Crystal	Space group	Case	Method	Result	experiment
NiAs-type CrSb	P63/mmc	-	GGA-PBEsol	cell length a 3.945 Å; unit-cell edge length c 5.733 Å; mass per unit volume 7.469 g/cm^3; mean distance to the closest neighbouring atom 2.691 Å; shortest Cr–X distance (X any atom) 2.691 Å	a = 4.13, c = 5.45 Å (NiAs type), density = 7.11 g/cm³
TaNb2AsO10	Pm	-	GGA-PBE	cell length a 5.449 Å; b-axis lattice constant 3.505 Å; unit-cell edge length c 12.03 Å; mass per unit volume 4.350 g/cm^3; mean distance to the closest neighbouring atom 1.835 Å; lattice angle β of the conventional cell 91.88 deg	-
hexagonal dicobalt germanide	-	at a pressure of 4.5 GPa	r²SCAN	cell length a 3.934 Å; unit-cell edge length c 4.905 Å; mass per unit volume 9.622 g/cm^3; mean distance to the closest neighbouring atom 2.332 Å; mean first-shell distance at the Co site 2.524 Å	Co2Ge (NiAs type, P63/mmc) at ambient pressure: a = 3.92, c = 5 Å; Co2Ge (hexagonal, P63/mmc) at ambient pressure: density = 8.91 g/cm³ (theoretical)
MgNiPCl	I-4m2	-	GGA-PBE	cell length a 4.849 Å; unit-cell edge length c 12.19 Å; mass per unit volume 3.463 g/cm^3; mean distance to the closest neighbouring atom 2.427 Å	-